Computed values

- trigonal Ta3Cr8Al [#156]: DFT-r2SCAN mass per unit volume 10.18 g/cm3, decomposition energy (negative if stable) 145 meV per atom, cohesive energy (E_coh) 4.52 eV atom⁻¹, total density of states (TDOS) at EF 0.51 per eV per atom
- alpha-MnS [#225]: r²SCAN+rVV10 mass per unit volume 4.24 g/cm3, decomposition energy (negative if stable) 13 meV per atom, cohesive energy (E_coh) 4.36 eV atom⁻¹; vs measured: density = 3.99 g/cm³ (α, pycnometry), cohesive energy = 773.7 kJ/mol (enthalpy of atomisation at 298 K)
- HfP [Fm-3m]: DFT-r2SCAN mass per unit volume 9.76 g/cm3, cohesive energy (E_coh) 6.23 eV atom⁻¹, total density of states (TDOS) at EF 0.402 per eV per atom; vs measured: HfP (P63/mmc): density = 9.78 g/cm³ (X-ray)
- tetragonal Sr2Fe2OSe2F2 [#139]: r²SCAN+U mass per unit volume 5.25 g/cm3
- orthorhombic FeSi2: DFT-r2SCAN mass per unit volume 5.08 g/cm3, decomposition energy (negative if stable) -100 meV per atom, cohesive energy (E_coh) 4.95 eV atom⁻¹; vs measured: density = 4.75 g/cm³ (pycnometry)
- trigonal Ba3NiTa2O9 [#164]: r²SCAN+U mass per unit volume 7.95 g/cm3, decomposition energy (negative if stable) -55 meV per atom; vs measured: density = 8.017 g/cm³ (1:2 ordered hexagonal perovskite, theoretical density from lattice parameters)
- monoclinic Ba5Co5O14 [#5]: r²SCAN+U mass per unit volume 6.06 g/cm3, decomposition energy (negative if stable) 2 meV per atom
- Zn2SnGeN4 [Pmn21]: DFT-r2SCAN mass per unit volume 6.34 g/cm3, decomposition energy (negative if stable) 11 meV per atom, cohesive energy (E_coh) 3.83 eV atom⁻¹
- Nd(HCO2)3 [R3m]: r²SCAN+rVV10 mass per unit volume 3.56 g/cm3, decomposition energy (negative if stable) 110 meV per atom
- monoclinic Ag2HgSnTe2Se2 [#5]: r²SCAN+rVV10 mass per unit volume 6.48 g/cm3, decomposition energy (negative if stable) 41 meV per atom, cohesive energy (E_coh) 2.82 eV atom⁻¹
- hexagonal BaGeTeO6 [#188]: DFT-r2SCAN mass per unit volume 5.46 g/cm3, decomposition energy (negative if stable) -58 meV per atom, cohesive energy (E_coh) 4.77 eV atom⁻¹
- orthorhombic Li4GeO4 [#63]: DFT-r2SCAN mass per unit volume 3.19 g/cm3, decomposition energy (negative if stable) -32 meV per atom, cohesive energy (E_coh) 4.54 eV atom⁻¹
- tetragonal BaSr23Ca8O32 [#123]: r²SCAN0 mass per unit volume 4.74 g/cm3, decomposition energy (negative if stable) 45 meV per atom
- hexagonal ScCd3 [#194]: r²SCAN+rVV10 mass per unit volume 7.65 g/cm3, decomposition energy (negative if stable) -29 meV per atom, cohesive energy (E_coh) 2.30 eV atom⁻¹, total density of states (TDOS) at EF 0.55 per eV per atom
- tetragonal Mn3Ga4 [#123]: DFT-r2SCAN mass per unit volume 6.83 g/cm3, decomposition energy (negative if stable) 71 meV per atom, cohesive energy (E_coh) 3.15 eV atom⁻¹, total density of states (TDOS) at EF 0.39 per eV per atom
- orthorhombic ZrNiGe [#62]: DFT-r2SCAN mass per unit volume 7.93 g/cm3, decomposition energy (negative if stable) 33 meV per atom, cohesive energy (E_coh) 5.56 eV atom⁻¹, total density of states (TDOS) at EF 0.17 per eV per atom